La2AsTe (P4/mmm)
functional: r2SCAN+rVV10
shortest La–As distance: 3.16 angstrom
shortest La–Te distance: 3.16 angstrom

orthorhombic Ca2Mg5Zn5 (#47)
functional: r²SCAN
shortest Zn–Zn distance: 2.74 angstrom
shortest Mg–Zn distance: 2.76 angstrom
shortest Mg–Mg distance: 2.89 angstrom
shortest Ca–Mg distance: 3.17 angstrom

cubic NiAlGe (#216)
functional: r²SCAN
shortest Ni–Al distance: 2.42 angstrom
shortest Ni–Ge distance: 2.42 angstrom

K4WO5 (P-1)
functional: r²SCAN
shortest W–O distance: 1.83 angstrom
shortest K–O distance: 2.54 angstrom

FePd12Al3 (P4/mmm)
functional: r²SCAN
shortest Fe–Pd distance: 2.72 angstrom
shortest Pd–Al distance: 2.72 angstrom
shortest Pd–Pd distance: 2.72 angstrom

monoclinic MgIn8Sn2 (#12)
functional: r²SCAN
shortest In–In distance: 2.93 angstrom
shortest In–Sn distance: 2.99 angstrom
shortest Mg–In distance: 3.02 angstrom

monoclinic CsYMgSe3 (#11)
functional: r2SCAN+rVV10
shortest Mg–Se distance: 2.50 angstrom
shortest Y–Se distance: 2.79 angstrom
shortest Cs–Se distance: 3.59 angstrom

tetragonal Sr2RhAu3Ga4 (#115)
functional: r²SCAN
shortest Au–Ga distance: 2.55 angstrom
shortest Rh–Ga distance: 2.55 angstrom
shortest Sr–Au distance: 3.33 angstrom

monoclinic Rb2HgPoS (#11)
functional: r2SCAN+rVV10
shortest Hg–S distance: 2.40 angstrom
shortest Hg–Po distance: 2.90 angstrom
shortest Rb–S distance: 3.20 angstrom

orthorhombic FrScF4 (#63)
functional: r²SCAN
shortest Sc–F distance: 1.97 angstrom
shortest Fr–F distance: 3.02 angstrom

monoclinic Cs4Hf3Se14 (#15)
functional: r2SCAN+rVV10
shortest Se–Se distance: 2.39 angstrom
shortest Hf–Se distance: 2.55 angstrom
shortest Cs–Se distance: 3.52 angstrom

monoclinic Li2CrUSe4 (#10)
functional: r²SCAN
shortest Cr–Se distance: 2.66 angstrom
shortest Li–Se distance: 2.68 angstrom
shortest U–Se distance: 2.81 angstrom

tetragonal Y2Ni4PtGe3 (#115)
functional: r²SCAN
shortest Ni–Ge distance: 2.29 angstrom
shortest Ni–Pt distance: 2.46 angstrom
shortest Y–Ni distance: 3.02 angstrom

Mg2Ag8Au (C2/m)
functional: r²SCAN
shortest Mg–Ag distance: 2.85 angstrom
shortest Ag–Au distance: 2.89 angstrom

orthorhombic La2NiRhZn4 (#38)
functional: r²SCAN
shortest Ni–Zn distance: 2.53 angstrom
shortest La–Rh distance: 2.62 angstrom
shortest Rh–Zn distance: 2.62 angstrom
shortest La–Ni distance: 2.64 angstrom

Mg2Rh5SiP2 (P4/mbm)
functional: r²SCAN
shortest Rh–P distance: 2.32 angstrom
shortest Mg–P distance: 2.59 angstrom
shortest Rh–Si distance: 2.61 angstrom

CoNi2P (Pnma)
functional: r²SCAN
shortest Ni–P distance: 2.21 angstrom
shortest Co–P distance: 2.28 angstrom

hexagonal Zr2I3Br3 (#189)
functional: r2SCAN+rVV10
shortest Zr–Br distance: 2.68 angstrom
shortest Zr–I distance: 2.93 angstrom

trigonal Cu8In3Sn (#156)
functional: r²SCAN
shortest Cu–Cu distance: 2.49 angstrom
shortest Cu–In distance: 2.87 angstrom
shortest Cu–Sn distance: 2.92 angstrom

orthorhombic V2MoCr3 (#65)
functional: r²SCAN
shortest V–Cr distance: 2.53 angstrom
shortest Mo–Cr distance: 2.57 angstrom

trigonal KNaPbF6 (#163)
functional: r²SCAN
shortest Pb–F distance: 2.08 angstrom
shortest Na–F distance: 2.30 angstrom
shortest K–F distance: 2.67 angstrom

monoclinic Mg2Rh4Zn3 (#12)
functional: r²SCAN
shortest Zn–Zn distance: 2.44 angstrom
shortest Rh–Zn distance: 2.50 angstrom
shortest Mg–Rh distance: 2.60 angstrom

orthorhombic AuAs2 (#58)
functional: r²SCAN
shortest As–As distance: 2.45 angstrom
shortest Au–As distance: 2.59 angstrom

orthorhombic Cm2(CN2)NCl (#65)
functional: r²SCAN
shortest C–N distance: 1.22 angstrom
nearest-neighbour distance d(Cm–N): 2.27 angstrom
nearest-neighbour distance d(Cm–Cl): 3.18 angstrom